DFT results

We ran HSE06 ΔSCF on r2SCAN+rVV10 geometries on a surface N atom (bonded to 4 Ga; 0.9 Å below the surface's top heavy atom; one of 6 alike) of GaN(10-10) (clean surface) (remark: its lab check passed, but had no case like this) and found that its N 1s binding energy (referenced to the vacuum level, calibrated to one measured line) is 402.25 eV and its XPS chemical shift of N 1s from the substrate component is 0.46 eV.